r²SCAN+rVV10 with PBEsol's Born charges and ε∞ predicts that a (111) SrTiO$_{3}$/LaScO$_{3}$ perovskite SL (3 and 1 cation planes in turn, stress-free, space group P1, pseudocubic axes a ≤ b ≤ c, single domain at 0 K and fixed strain) (remark: this method missed its lab check; the cell is polar, so this may be a frozen ferroelectric's response; its symmetry isn't settled; omits the quantum motion that keeps real SrTiO3 non-polar) has an out-of-plane dielectric constant between fields of ±1 MV/cm of 92.2, a polarization induced by 1 MV/cm (normal to the layers, in the stiffer sense) of 7.91 μC/cm², an energy density stored at 1 MV/cm (normal to the layers, in the stiffer sense) of 3.61 J/cm³, a polarization induced by 1 MV/cm (normal to the layers, in the softer sense) of 8.24 μC/cm² and an energy density stored at 1 MV/cm (normal to the layers, in the softer sense) of 4.20 J/cm³. r²SCAN+rVV10 with PBEsol's Born charges and ε∞ predicts that rutile-type TiO$_{2}$ with 1 substitutional Y on the Ti sublattice and 1 interstitial Li per 8-formula-unit cell (lowest arrangement found, stress-free, space group P1, the ideal rutile cell's axes a ≤ b, single domain at 0 K and fixed strain) (remark: this method missed its lab check; the cell is polar, so this may be a frozen ferroelectric's response; undoped rutile TiO2 comes out much too soft) has a large-signal permittivity along c over ±1 MV/cm of 77.9, a dielectric polarization induced by a c-axis bias of 1 MV/cm of the stiffer polarity of 6.27 μC cm⁻², a stored energy per unit volume at 1 MV/cm applied along c in the stiffer sense of 3.05 J/cm³, an induced polarization P$_{ind}$ at E = 1 MV/cm (along c, softer polarity) of 7.35 μC cm⁻² and a W$_{st}$ at 1 MV/cm (field along the softer of ±c) of 3.78 J/cm³. r²SCAN+rVV10 with PBEsol's Born charges and ε∞ predicts that rutile-structured TiO$_{2}$ with Ti-site co-substitution of 1 Bi and 1 Ta per 8-f.u. supercell (lowest arrangement found, stress-free, space group Cm, the ideal rutile cell's axes a ≤ b, single domain at 0 K and fixed strain) (remark: this method missed its lab check; the cell is polar, so this may be a frozen ferroelectric's response; undoped rutile TiO2 comes out much too soft) has a large-signal permittivity along c over ±1 MV/cm of 70.9, a dielectric polarization induced by a c-axis bias of 1 MV/cm of the stiffer polarity of 5.80 μC cm⁻², a stored energy per unit volume at 1 MV/cm applied along c in the stiffer sense of 2.84 J/cm³, an induced polarization P$_{ind}$ at E = 1 MV/cm (along c, softer polarity) of 6.58 μC cm⁻² and a W$_{st}$ at 1 MV/cm (field along the softer of ±c) of 3.38 J/cm³. DFT-PBEsol gives TiO$_{2}$ with a rutile-type crystal structure ((111) film at -2% biaxial strain, space group Cm, the ideal rutile cell's axes a ≤ b, single domain at 0 K and fixed strain) (remark: the same calculation in r2SCAN+rVV10 missed its lab check; functionals disagree on whether it's polar; seems to include a switch that may be irreversible; the cell is polar, so this may be a frozen ferroelectric's response; its symmetry isn't settled; undoped rutile TiO2 comes out much too soft) a secant permittivity along the film normal between ±1 MV/cm of 326, an induced OOP polarization at 1 MV/cm (dielectrically stiffer sense) of 18.50 μC cm⁻² and an energy stored per unit volume at a through-thickness field of 1 MV/cm of the stiffer polarity of 7.18 J/cm³.